DFT results

Calculations on SrV(PO₄)₂ (P1̄) with r2SCAN+U yield a minimum P–O interatomic distance of 1.49 angstrom, a minimum V–O interatomic distance of 1.82 angstrom and a minimum Sr–O interatomic distance of 2.41 angstrom.

Calculations on BC₉N₂Br₂Cl₅F₂ (P1̄) with r2SCAN+rVV10 yield a minimum C–N interatomic distance of 1.34 angstrom, a minimum B–F interatomic distance of 1.38 angstrom, a shortest C–C bond length of 1.39 angstrom, a minimum C–Cl interatomic distance of 1.68 angstrom and a minimum C–Br interatomic distance of 1.85 angstrom.